Calculated properties

r²SCAN ΔSCF on r²SCAN+rVV10 geometries predicts that a surface Co atom (bonded to 9 Co, and to 2 C of the adsorbate; 0.1 Å above the adsorbate-free surface's top heavy atom; one of 2 alike) beside intact adsorbed PhSH on adsorbate-free Co (0001) facet (coverage = 1.19/nm2) (remark: its lab check passed, but had no case like this; at best metastable, as a reacted form is lower; about the mean of a spin-split line) has a binding energy offset of the cobalt 2p3/2 photoemission peak from the substrate's own peak of -0.04 eV, a Co 2p3/2 core-level shift excluding final-state screening, relative to the same line of the substrate of -0.08 eV and a ΔBE_final(Co 2p3/2) vs. substrate peak of 0.04 eV.